{"compound": "ZrSe₂Cl₂", "system": "F on the Cl site (F_Cl) in a sheet, with 25% fluorine", "method": "HISS", "remark": "doubtful", "ionization energy [eV]": 6.64}
{"compound": "K₂CuIrH₆ (112̄0)", "space_group": "P3̄m1", "system": "5.6-Å-thick slab", "method": "r²SCAN", "ionization energy [eV]": 3.22}
{"compound": "NaMoF₆ (001)", "space_group": "Fm3̄m", "system": "4.2-Å-thick slab", "method": "HSE", "remark": "doubtful: this k-mesh is coarse for a metal", "ionization energy [eV]": 7.38}
{"compound": "AgTl₂VCl₆", "system": "thin film exposing the (101̄0) face, about 12 Å thick, orientation given in the ordered crystal's axes, with fluorine in place of the outermost chlorine", "method": "r²SCAN", "ionization energy [eV]": 5.38}